Task: estimate the HSE06 on r²SCAN geometries result for an O atom (bonded to 4 In; 2.80 Å from the defect) at an O vacancy (charge 0; the missing O was bonded to 4 In; nearest metals In at 1.8 Å, In at 2.0 Å, In at 2.4 Å, In at 2.7 Å and In at 3.6 Å) in amorphous oxide with a metal composition of In:Ga:Zn = 4:1:1 (remark: such values missed their lab check; a learned potential made the glass; it may ionize in a larger cell).
Answer: ¹⁷O quadrupolar coupling constant C_Q -4.04 MHz

Q: What does HSE06 on r²SCAN geometries give for an O atom (bonded to 1 In and 2 Ga at 1.85 to 2.08 Å) in amorphous oxide of In and Ga in the atomic ratio 1:1 (no defects, quench #5) (remark: such values missed their lab check; a learned potential made the glass)?
A: The ¹⁷O quadrupolar coupling constant C_Q is 4.09 MHz.

Q: What does r2SCAN give for an O atom (bonded to 2 In and 1 Ga; 2.70 Å from the defect) at interstitial H (charge -1; as H on metal; nearest metals Ga at 1.6 Å, In at 2.3 Å, In at 2.9 Å, In at 3.5 Å and In at 3.6 Å) in amorphous oxide of In and Ga in the atomic ratio 2:1 (remark: such values missed their lab check; a learned potential made the glass; usually not the lowest form at this charge; includes a lasting rearrangement of the glass)?
A: The ¹⁷O quadrupolar coupling constant C_Q is 5.70 MHz and the quadrupolar asymmetry parameter ηQ is 0.37.

Q: What does LAK on r²SCAN geometries give for an O atom (bonded to 3 In and 1 Zn; 3.97 Å from the defect) at interstitial H (charge -1; as H on metal; nearest metals Zn at 1.8 Å, In at 1.9 Å, Zn at 2.3 Å, Zn at 2.9 Å and In at 3.5 Å) in amorphous oxide of In and Zn in the atomic ratio 2:1 (remark: such values missed their lab check; a learned potential made the glass; usually not the lowest form at this charge)?
A: The ¹⁷O quadrupolar coupling constant C_Q is 2.16 MHz.

Task: estimate the r2SCAN result for an O atom (bonded to 3 In and 1 Ga; 2.92 Å from the defect) at two interstitial H from a split H2 (charge 0; as one H on metal and a hydroxyl; the metals nearest to either H are In at 1.7 Å, Zn at 2.5 Å, Ga at 2.6 Å, In at 2.6 Å and Ga at 3.0 Å) in amorphous In-Ga-Zn oxide (In:Ga:Zn = 2:1:1) (remark: such values missed their lab check; a learned potential made the glass; the structure isn't a minimum in HSE06).
Answer: ¹⁷O quadrupolar coupling constant C_Q 1.32 MHz and quadrupolar asymmetry parameter ηQ 0.37

Q: What does HSE06 on r²SCAN geometries give for an O atom (bonded to 3 Ga at 1.82 to 2.03 Å) in amorphous Ga-Zn oxide (Ga:Zn = 2:1) (defect-free, quenched sample 7) (remark: such values missed their lab check; a learned potential made the glass)?
A: The ¹⁷O quadrupolar coupling constant C_Q is 5.30 MHz.

Task: estimate the LAK on r²SCAN geometries result for an O atom (bonded to 2 In and 1 Ga; 3.47 Å from the defect) at an O vacancy (charge 0; the missing O was bonded to 2 Ga; nearest metals Ga at 1.6 Å, Ga at 1.7 Å, Ga at 2.6 Å, In at 3.3 Å and In at 3.5 Å) in amorphous oxide of In and Ga in the atomic ratio 1:2 (remark: such values missed their lab check; a learned potential made the glass).
Answer: ¹⁷O quadrupolar coupling constant C_Q 5.43 MHz

Q: What does r2SCAN give for an O atom (bonded to 3 In; 3.34 Å from the defect) at interstitial H (charge +1; as a hydroxyl; nearest metals Ga at 2.5 Å, In at 2.7 Å, Zn at 2.8 Å, Ga at 3.1 Å and In at 3.1 Å) in amorphous In-Ga-Zn oxide (In:Ga:Zn = 3:2:1) (remark: such values missed their lab check; a learned potential made the glass; includes a lasting rearrangement of the glass)?
A: The ¹⁷O quadrupolar coupling constant C_Q is 3.65 MHz and the quadrupolar asymmetry parameter ηQ is 0.64.

Task: estimate the HSE06 on r²SCAN geometries result for an O atom (bonded to 1 In and 2 Ga; 3.83 Å from the defect) (the higher in coupling of 2 such) at interstitial H (charge +1; as a hydroxyl; nearest metals Ga at 2.5 Å, In at 2.6 Å, In at 2.6 Å, In at 2.8 Å and Zn at 3.2 Å) in amorphous oxide with a metal composition of In:Ga:Zn = 2:3:1 (remark: such values missed their lab check; a learned potential made the glass; includes a lasting rearrangement of the glass).
Answer: ¹⁷O quadrupolar coupling constant C_Q 5.66 MHz

Q: What does LAK on r²SCAN geometries give for an O atom (bonded to 1 Ga and 2 Zn; 1.93 Å from the defect) at an O vacancy (charge +2; the missing O was bonded to 1 In and 3 Zn; nearest metals Zn at 1.9 Å, Zn at 2.4 Å, Zn at 2.4 Å, In at 2.6 Å and Zn at 3.1 Å) in amorphous oxide with a metal composition of In:Ga:Zn = 2:1:2 (remark: such values missed their lab check; a learned potential made the glass)?
A: The ¹⁷O quadrupolar coupling constant C_Q is 3.82 MHz.

Q: What does LAK on r²SCAN geometries give for an O atom (bonded to 1 In and 3 Ga; 2.94 Å from the defect) at an O vacancy holding one H (charge -1; as H on metal; the missing O was bonded to 1 In and 2 Ga; nearest metals In at 1.8 Å, Ga at 1.8 Å, Ga at 2.4 Å, Ga at 3.2 Å and Ga at 3.3 Å) in amorphous oxide with a metal composition of In:Ga:Zn = 1:4:1 (remark: such values missed their lab check; a learned potential made the glass; metals trap two of the electrons, and in HSE06 such forms are almost never as stable as charge +1)?
A: The ¹⁷O quadrupolar coupling constant C_Q is 3.80 MHz.

Task: estimate the LAK on r²SCAN geometries result for an O atom (bonded to 1 In and 2 Ga; 2.85 Å from the defect) at interstitial H (charge -1; as a hydroxyl; nearest metals Ga at 2.5 Å, Ga at 2.6 Å, Ga at 2.8 Å, Ga at 3.0 Å and Ga at 3.2 Å) in amorphous oxide of In and Ga in the atomic ratio 1:5 (remark: such values missed their lab check; a learned potential made the glass; metals trap two of the electrons, and in HSE06 such forms are almost never as stable as charge +1; includes a lasting rearrangement of the glass).
Answer: ¹⁷O quadrupolar coupling constant C_Q 4.76 MHz

Q: What does r2SCAN give for an O atom (bonded to 1 Ga and 3 Zn at 1.82 to 2.12 Å) in amorphous oxide of Ga and Zn in the atomic ratio 1:5 (no defects, quench #5) (remark: such values missed their lab check; a learned potential made the glass)?
A: The ¹⁷O quadrupolar coupling constant C_Q is -3.67 MHz and the quadrupolar asymmetry parameter ηQ is 0.27.

Task: estimate the HSE06 on r²SCAN geometries result for an O atom (bonded to 3 Ga at 1.84 to 1.96 Å) in amorphous oxide of Ga and Zn in the atomic ratio 1:2 (no defects, quench #5) (remark: such values missed their lab check; a learned potential made the glass).
Answer: ¹⁷O quadrupolar coupling constant C_Q 4.42 MHz

Q: What does LAK on r²SCAN geometries give for an O atom (bonded to 2 Ga and 1 Zn; 2.85 Å from the defect) at an O vacancy (charge +2; the missing O was bonded to 1 Ga and 2 Zn; nearest metals Zn at 2.3 Å, Zn at 2.4 Å, Zn at 2.9 Å, Ga at 3.0 Å and Ga at 3.1 Å) in amorphous oxide with a metal composition of In:Ga:Zn = 1:3:6 (remark: such values missed their lab check; a learned potential made the glass; includes a lasting rearrangement of the glass)?
A: The ¹⁷O quadrupolar coupling constant C_Q is 4.00 MHz.

Q: What does HSE06 on r²SCAN geometries give for an O atom (bonded to 2 In and 2 Zn; 3.84 Å from the defect) at interstitial H (charge -1; as a hydroxyl; nearest metals Zn at 2.3 Å, Zn at 2.5 Å, In at 2.6 Å, In at 2.6 Å and In at 2.8 Å) in amorphous oxide of In and Zn in the atomic ratio 1:2 (remark: such values missed their lab check; a learned potential made the glass; it may ionize in a larger cell; metals trap two of the electrons, and in HSE06 such forms are almost never as stable as charge +1; includes a lasting rearrangement of the glass)?
A: The ¹⁷O quadrupolar coupling constant C_Q is 3.14 MHz.

Q: What does HSE06 on r²SCAN geometries give for an O atom (bonded to 3 Ga; 2.92 Å from the defect) at an O vacancy (charge 0; the missing O was bonded to 3 Ga; nearest metals Ga at 1.4 Å, Ga at 1.5 Å, Ga at 2.3 Å, Ga at 3.3 Å and Ga at 3.3 Å) in amorphous Ga2O3 (a-Ga2O3) (remark: such values missed their lab check; a learned potential made the glass)?
A: The ¹⁷O quadrupolar coupling constant C_Q is 5.63 MHz.

Q: What does r2SCAN give for an O atom (bonded to 2 In and 2 Zn; to 1 In and 3 Zn without the defect; 2.56 Å from the defect) at an O vacancy holding two H (charge 0; as two H on metals; the missing O was bonded to 1 In and 2 Zn; nearest metals Zn at 1.9 Å, In at 2.1 Å, Zn at 2.1 Å, Zn at 2.8 Å and Zn at 3.0 Å) in amorphous oxide with a metal composition of In:Ga:Zn = 5:1:6 (remark: such values missed their lab check; a learned potential made the glass; includes a lasting rearrangement of the glass; the sign means little, as η is near 1)?
A: The ¹⁷O quadrupolar coupling constant C_Q is -1.48 MHz and the quadrupolar asymmetry parameter ηQ is 0.96.

Q: What does HSE06 on r²SCAN geometries give for an O atom (bonded to 3 In and 1 Ga; 3.16 Å from the defect) at an O vacancy (charge 0; the missing O was bonded to 1 In and 2 Ga; nearest metals Ga at 1.5 Å, Ga at 1.8 Å, In at 2.9 Å, In at 2.9 Å and Zn at 3.2 Å) in amorphous oxide with a metal composition of In:Ga:Zn = 1:2:1 (remark: such values missed their lab check; a learned potential made the glass)?
A: The ¹⁷O quadrupolar coupling constant C_Q is 3.25 MHz.

Task: estimate the HSE06 on r²SCAN geometries result for an O atom (bonded to 4 Zn at 1.95 to 2.07 Å) in amorphous oxide of In and Zn in the atomic ratio 1:5 (no defects, quench #5) (remark: such values missed their lab check; a learned potential made the glass).
Answer: ¹⁷O quadrupolar coupling constant C_Q 0.99 MHz

Q: What does HSE06 on r²SCAN geometries give for an O atom (bonded to 3 In and 1 Ga at 1.93 to 2.27 Å) in amorphous In-Ga oxide (In:Ga = 3:1) (defect-free, quenched sample 8) (remark: such values missed their lab check; a learned potential made the glass)?
A: The ¹⁷O quadrupolar coupling constant C_Q is 1.56 MHz.

Q: What does HSE06 on r²SCAN geometries give for an O atom (bonded to 2 Ga and 1 Zn at 1.83 to 1.98 Å) in amorphous oxide of Ga and Zn in the atomic ratio 1:1 (no defects, quench #5) (remark: such values missed their lab check; a learned potential made the glass)?
A: The ¹⁷O quadrupolar coupling constant C_Q is 5.51 MHz.

Q: What does r2SCAN give for an O atom (bonded to 1 Ga and 3 Zn; 3.66 Å from the defect) at an O vacancy with one H 4.2 Å away (charge -1; as H on metal; the missing O was bonded to 2 In, 1 Ga and 1 Zn; the metals nearest to the vacant site are In at 1.6 Å, In at 2.0 Å, Zn at 2.2 Å, Ga at 3.3 Å and Ga at 3.4 Å) in amorphous InGaZnO4 (a-InGaZnO4) (remark: such values missed their lab check; a learned potential made the glass; metals trap two of the electrons, and in HSE06 such forms are almost never as stable as charge +1)?
A: The ¹⁷O quadrupolar coupling constant C_Q is -3.62 MHz and the quadrupolar asymmetry parameter ηQ is 0.67.

Q: What does HSE06 on r²SCAN geometries give for an O atom (bonded to 2 In and 2 Zn; 3.73 Å from the defect) at interstitial H (charge -1; as a hydroxyl; nearest metals Zn at 2.5 Å, Zn at 2.8 Å, In at 2.8 Å, In at 2.8 Å and Zn at 2.8 Å) in amorphous oxide with a metal composition of In:Ga:Zn = 5:1:3 (remark: such values missed their lab check; a learned potential made the glass; it may ionize in a larger cell; metals trap two of the electrons, and in HSE06 such forms are almost never as stable as charge +1; includes a lasting rearrangement of the glass)?
A: The ¹⁷O quadrupolar coupling constant C_Q is -2.50 MHz.